First-principles data

| crystal | space group | system | lab value | functional | result |
|---|---|---|---|---|---|
| cupric oxide (CuO) | P42/mmc | - | CuO (C2/c): density = 6.4 g/cm³ (293 to 298 K) | PBE | a 2.958 Å; unit-cell parameter c 5.178 Å; crystallographic density D_x 5.829 g/cc; average nearest-neighbor distance 1.966 Å; smallest first-neighbour distance of oxygen 1.966 Å; longest center-to-vertex distance in the O coordination polyhedron 1.966 Å |
| NiSi2 | Fm-3m | +3% biaxial strain in the (111) plane | unstrained NiSi2 (C1, Fm-3m): density = 4.859 g/cm³ (X-ray); unstrained NiSi2 (fluorite, Fm-3m): a = 5.395 Å | PBE | a 5.516 Å; crystallographic density D_x 4.554 g/cc; average nearest-neighbor distance 2.346 Å; smallest first-neighbour distance of nickel 2.346 Å; longest center-to-vertex distance in the Ni coordination polyhedron 2.403 Å; lattice strain Δd/d_0 of the (111) planes -2.115 % |
| RbZrFeAs2 | I-4m2 | spins ferromagnetic | - | PBEsol | a 4.196 Å; unit-cell parameter c 14.37 Å; crystallographic density D_x 5.021 g/cc; average nearest-neighbor distance 2.786 Å |
| In2Sr4PN | Amm2 | uniaxially strained by +2% along [100] | - | PBE | a 5.670 Å; b-axis lattice constant 3.920 Å; unit-cell parameter c 22.16 Å; crystallographic density D_x 4.216 g/cc; average nearest-neighbor distance 2.875 Å; smallest first-neighbour distance of phosphorus 2.907 Å |